First-principles data

Compound & Symmetry & Method & Effective longitudinal optical phonon frequency [meV] \\
\hline
LaInS$_{3}$ & Pnma & DFT-r2SCAN & 34 \\
Pb2O3 & Cmcm & r2SCAN+rVV10 and r2SCAN & 43 \\
YCuS$_{2}$ & P2$_{1}$2$_{1}$2$_{1}$ & DFT-r2SCAN & 36 \\
Sr3AlAs3 & Cmce & r2SCAN+rVV10 and r2SCAN & 24 \\
SiP & R-3m & r2SCAN+rVV10 and r2SCAN & 62 \\
KPrS2 & R-3m & r2SCAN+rVV10 and r2SCAN & 35 \\
Sr4BiSbO & I4mm & r2SCAN+rVV10 and r2SCAN & 23 \\
CuCo$_{4}$AlSe$_{8}$ & F-43m & DFT-r2SCAN & 34 \\
AgIn$_{2}$PSe$_{2}$ & I-4m2 & r2SCAN+rVV10 and r2SCAN & 28 \\
SrAg2GeSe2S2 & C2 & DFT-r2SCAN & 19 \\
CaGeN$_{2}$ & I-42d & DFT-r2SCAN & 64 \\
Ba$_{2}$CdSe$_{3}$ & Pnma & r2SCAN+rVV10 and r2SCAN & 21 \\
pyrochlore neodymium tin oxide & - & DFT-r2SCAN & 61 \\
ZrP$_{2}$S$_{7}$ & Fddd & r2SCAN+rVV10 and r2SCAN & 40 \\
Ca$_{5}$Al$_{2}$P$_{6}$ & Pbam & DFT-r2SCAN & 39 \\
Ba$_{2}$GaSbO & P2$_{1}$/m & r2SCAN+rVV10 and r2SCAN & 22 \\
full-Heusler Sr$_{2}$AuBi & - & r2SCAN+rVV10 and r2SCAN & 15 \\
Ca$_{2}$MgSb$_{2}$ & Cmc2$_{1}$ & r2SCAN+rVV10 and r2SCAN & 24 \\
CuCo$_{4}$GaS$_{8}$ & F-43m & DFT-r2SCAN & 35 \\
AgIn$_{3}$P$_{2}$Se$_{2}$ & P-4m2 & r2SCAN+rVV10 and r2SCAN & 31 \\
Ba2MgAsP & Cmc21 & r2SCAN+rVV10 and r2SCAN & 27 \\
Rb$_{2}$Zn$_{3}$O$_{4}$ & C2/c & DFT-r2SCAN & 48 \\
BaSnSeS & P6$_{3}$mc & r2SCAN+rVV10 and r2SCAN & 19 \\
HgBeS$_{2}$ & I-42d & DFT-r2SCAN & 26 \\
Sr$_{3}$MgPtO$_{6}$ & R-3c & DFT-r2SCAN & 52 \\
AuAlTe$_{2}$ & Ibam & r2SCAN+rVV10 and r2SCAN & 37 \\
La3BiO4Se3 & Amm2 & DFT-r2SCAN & 28 \\
YBiTe$_{3}$ & R3m & r2SCAN+rVV10 and r2SCAN & 14 \\
HfZrON$_{2}$ & I4mm & DFT-r2SCAN & 92 \\
PtSiS & Pca2$_{1}$ & DFT-r2SCAN & 45 \\
Be2SnSiP4 & I-4 & DFT-r2SCAN & 49 \\
PbS$_{3}$ & P2$_{1}$/m & r2SCAN+rVV10 and r2SCAN & 23 \\